We ran r2SCAN+rVV10 on the reaction N-H* + Zr(NMe2)4 → N-Zr(NMe2)3* + HNMe2 (Zr(NMe2)4 = tetrakis(dimethylamido)zirconium) on a-Si₃N₄ surface bearing 4.3 NH₂ groups and 4.3 NH groups per nm² (1.16 nm² surface unit cell) (remark: includes a surface proton's move; its edge-sharing tetrahedra may be unusually reactive; one patch of a glass that a learned potential made; the slab has a lower form) and found that its Zr-N distance of the bond formed in the reaction, in the product geometry is 2.34 angstrom.
We ran RPBE//rev-vdW-DF2 on the reaction AlBr* → Al* + Br* on W(110) (remark: an earlier saddle may be higher) and found that its E_a from the adsorbed reactant is 0.63 eV and its E_TS − E(gas-phase reactant) is -1.89 eV.
When rhodium (Fm-3m) (under equibiaxial tensile strain in the (110) plane, relaxed along the normal) is calculated with DFT (PBEsol) (remark: not checked against measurements; in r2SCAN an instability sets in before the peak), the ideal biaxial strength (first maximum of the true stress) is 40.1 GPa and the biaxial engineering strain ε_peak corresponding to the peak stress is 14 %.
We ran r2SCAN+rVV10//rev-vdW-DF2 on Mo((CH3)3CN)2(C2H5)Cl adsorbed on Mo(110) (remark: the same calculation in rev-vdW-DF2 missed its lab check; a bond is so stretched that an adsorbate may be little more than its pieces; some starts fell apart, so it may be short-lived) and found that its formation energy referenced to solid Mo and gas-phase CH₄, NH₃, HCl and H₂ is 3.14 eV.
When an In atom (bonded to 6 O; 2.60 Å from the defect) at interstitial H (charge -1; as a hydroxyl; nearest metals In at 2.4 Å, In at 2.6 Å, In at 2.6 Å, Ga at 2.7 Å and In at 3.0 Å) in amorphous InGaZnO_x (In/Ga/Zn molar ratio 5/1/3) is calculated with HSE06 on r2SCAN geometries (remark: such values missed their lab check, which had only other elements; a learned potential made the glass; the structure isn't a minimum in HSE06; it may ionize in a larger cell; metals trap two of the electrons, and in HSE06 such forms are almost never as stable as charge +1), the quadrupole coupling constant C_Q of ¹¹⁵In is 208 MHz.
When a Si vacancy near the interface of SiO2 on Si(110) (8.6 Å into the Si from interface 1, at a site bonded to 4 Si) is calculated with hybrid DFT (HSE06) (remark: one site in one model), the net spin moment of the cell at charge 0 is 0.00 Bohr magnetons and the shortest Si-Si distance across the vacancy in charge state 0 is 2.90 angstrom.
When the gas-phase ligand exchange SiF4 + BH3 → SiHF3 + BH2F is calculated with ωB97X-D3(BJ), the entropy of the singlet transition state relative to the separated reactants at 298 K and 1 bar is -133.1 J/(mol K) and the zero-point energy of the singlet transition state relative to the separated reactants is 15.1 kJ/mol.
When a surface O atom (bonded to H and 2 Al; donating an H bond to O; 2.5 Å below the adsorbate-free surface's top heavy atom) beside intact adsorbed GaCl3 on amorphous Al₂O₃ surface at a coverage of 7.2 OH per nm² (adsorbed at an areal density of 0.90/nm²) is calculated with r2SCAN on r2SCAN+rVV10 geometries (remark: one small patch, and a learned potential made the glass; the surface is metastable, as it has a lower form; a bond of the surface opens), the ground-state Bader charge of O is -1.59 e and the Bader charge of O with the core hole (hole charge included) is -0.93 e.
When the gas-phase dissociative electron attachment e⁻ + ReO2(OMe) → ReO2⁻ + OCH3 is calculated with r2SCAN-D4//ωB97X-D3(BJ) (remark: not checked against measurements), the thermochemical threshold at 0 K is 2.43 eV.
When the ligand exchange [Hf(C₂H₅NO₂)(OH)₄(H₂O)] + C₂H₅NO₂ → [Hf(C₂H₄NO₂)₂(OH)₂(H₂O)] + 2 H₂O in water (ligand, in any protonation state: glycinate) is calculated with ωB97M-V/SMD//B3LYP-D4 with 12 explicit outer waters (remark: not checked against measurements, and ωB97M-V/SMD's mean absolute error on binding constants is 1.8 log units), the log_10 K (25 °C) is 4.8 and the standard Gibbs free energy of reaction at 25 °C is -27.5 kJ/mol.
We ran r2SCAN+rVV10 on the reaction MoO2Cl2 → MoO2Cl* + Cl* at a full inhibitor layer of butanethiol (bound by BuSH → C4H9S* + H*; 5.1 per nm²), less one molecule per cell, on bare C54-TiSi2(001) (1.57 nm² cell) (remark: not checked against measurements; from a constrained structure, not a true saddle; the slab has a lower form) and found that its apparent barrier (transition state vs. separated reactants) is -2.44 eV.
When gaseous Co(MeCp)(CO) (name: carbonyl(methylcyclopentadienyl)cobalt) is calculated with ωB97M-V//ωB97X-D3(BJ) (remark: the singlet is spin-contaminated, so the true gap is probably about twice this), the relative electronic energy of the singlet (triplet = 0) is 0.55 eV.
We ran DFT (PBEsol) on BaSnO₃ (perovskite) ((111)-oriented single-domain R-3c film, misfit strain u_m = +2%, pseudocubic axes ordered a ≤ b ≤ c, 0 K, fixed-strain boundary conditions) (remark: not checked against measurements; functionals give different space groups; the gap is narrow, which makes responses unsure) and found that its smallest eigenvalue of the static dielectric tensor is 22.1, its second-largest eigenvalue of the total (electronic + ionic) dielectric tensor is 22.9 and its largest principal zero-frequency dielectric constant is 23.0.
When NaAu₂ intermetallic (Fd-3m) (relaxed using the r2SCAN functional) is calculated with r2SCAN+SOC + Boltzmann transport with a constant mean free path (remark: the same calculation in r2SCAN missed its lab check), the apparent carrier density 1/(e·abs(⟨R_H⟩)) at 295 K is 3.75 ×10²² cm⁻³ and the μ_H(295 K) per nm of mean free path is 1.04 cm² V⁻¹ s⁻¹.
When a carbon dopant on a titanium site (CTi) in tetragonal barium titanate (P4mm) is calculated with DD-RSH-CAM (remark: the perfect host is probably unstable at 0 K; this charge state isn't settled), the nearest-neighbor C-O distance (charge state +4) is 1.27 angstrom, the magnitude of the C displacement from its lattice site for defect charge +4 is 1.03 angstrom, the nearest-neighbor C-O distance (charge state +3) is 1.27 angstrom, the magnitude of the C displacement from its lattice site for defect charge +3 is 0.97 angstrom, the nearest-neighbor C-O distance (charge state 0) is 1.27 angstrom and the magnitude of the C displacement from its lattice site for defect charge 0 is 0.93 angstrom.
We ran LAK on r2SCAN geometries on an O atom (neighbours Ga at 2.01 Å (which has 5 O), In at 2.09 Å (3 O), In at 2.23 Å (6 O), In at 2.49 Å (6 O); 3.33 Å from the defect) at an O vacancy holding one H (charge 0; as H on metal; the missing O was bonded to 2 In and 1 Ga; nearest metals Ga at 1.6 Å, In at 1.8 Å, In at 3.2 Å, Ga at 3.2 Å and Zn at 3.5 Å) in amorphous InGaZnO_x (In/Ga/Zn molar ratio 2/1/2) (remark: not checked against measurements; a learned potential made the glass; this form is never the stable one in HSE06) and found that its isotropic component of the ¹⁷O hyperfine tensor is -35.1 MHz, its smallest-magnitude principal component of the oxygen-17 hyperfine interaction is -25.6 MHz, its principal ¹⁷O hyperfine coupling constant of intermediate magnitude is -25.8 MHz and its largest-magnitude principal component of the oxygen-17 hyperfine interaction is -53.8 MHz.
We ran DFT (r2SCAN) on a W atom (bonded to 1 O at 2.12 Å and 8 W at 2.57 to 3.19 Å; in the electrode's outer plane) in a stack of W(110)/monoclinic HfO₂(010)/W(110) with an excess of 5.6 O atoms nm⁻² (remark: one small model of the interface) and found that its ground-state Bader charge of W is 0.10 e.
We ran LDA on r2SCAN+rVV10 geometries on a free-standing (010) film of 6 cation layers cut from antipolar orthorhombic (Pbca) ZrO2 (indexed on a 10.1 × 5.3 × 5.1 Å cell, in-plane lattice relaxed, with areas as cut, bare) (remark: not checked against measurements) and found that its E_surf (mean of both faces) is 1.82 J/m^2, its ΔE_tot w.r.t. the bulk P21/c phase is 512.1 meV per cation, its ΔE_bulk of the parent phase relative to the m-phase (P21/c) is 26.4 meV per cation and its magnitude of the vacuum-level step across the film is 0.00 eV.
When an ordered monolayer of the thiol C12H10S (R-SH → RS* + ½ H2, R = biphenyl-4-yl) on bare Cu(111) is calculated with rev-vdW-DF2 (remark: this kind of calculation missed its lab check; without the metal adatoms that real thiolates bind), the energetically most favorable coverage on a per-molecule basis (out of 3.64, 4.55 and 5.21) is 3.64 molecules/nm².
We ran ωB97X-D3(BJ) on the reactant complex of the gas-phase abstraction TiCl4 + SiH3 → TiCl3 + SiH3Cl (doublet) and found that its entropy difference ΔS vs. free reactants (298 K, 1 bar) is -94.9 J/(mol K), its Hirshfeld partial charge summed over the first reactant's atoms is 0.03 e and its net unpaired spin population on the atoms from the first reactant is 0.02.
We ran r2SCAN ΔSCF on r2SCAN+rVV10 geometries on a C atom (in C2H2; bonded to H and C, and to Si of the surface; one of 2 alike) of reacted C2H2 (inserted into a surface Si-Si bond) on silicon (100) surface in the 2×1 reconstruction with one hydrogen atom bonded to each dimer atom (adsorbed at an areal density of 0.85/nm²) (remark: not checked against measurements; other products may be lower; less sure, as electrons probably drifted into a level that the hole pulls down) and found that its C 1s binding energy shift relative to the C atom bonded to H and C in gas-phase C₂H₂ is -2.89 eV and its final-state (screening) part of the C 1s shift (relative to C bonded to H and C in gaseous C2H2) is -3.29 eV.
When oxygen vacancy with incorporated nitrogen near the interface between amorphous Al₂O₃ and the amorphous InGaZnO₄ beneath it (z = 5.1 Å into amorphous Al₂O₃, with z = 0 at interface 2) is calculated with DFT (r2SCAN) (remark: one site in one model; includes a wider rearrangement of the stack; a lower structure may be missing; not checked against measurements), the E_bind of N (isolated-atom reference, positive = stable against loss of the atom), same charge +2 with and without the atom is 1.42 eV and the dissociation energy for release of a free N atom, E_F = E_CBM of a-InGaZnO₄ is 2.09 eV.
When one impact of a neutral 5 eV Ar atom on graphite(0001) (incident at 60° from the normal, on a line that passes 1.38 Å from C at the top and 1.31 Å from C at the top, slab at 0 K) is calculated with r2SCAN molecular dynamics (remark: not checked against measurements; one trajectory, not a mean), the final number of broken substrate bonds is 0.00.
We ran DD-r2SCAN on a nitrogen–titanium defect pair (NO–TiGa) in beta-gallium oxide (most favourable atomic arrangement for each defect charge) (remark: the pair may not be bound; not checked against measurements) and found that its transition level ε(2+/+) measured from the VBM is 1.77 eV, its shift per unit pressure of the (+2/+1) defect level measured from the valence band edge, E_T − E_V is -10 meV/GPa and its pressure coefficient of the (+2/+1) transition level relative to the conduction band, as depth below the CBM is 55 meV/GPa.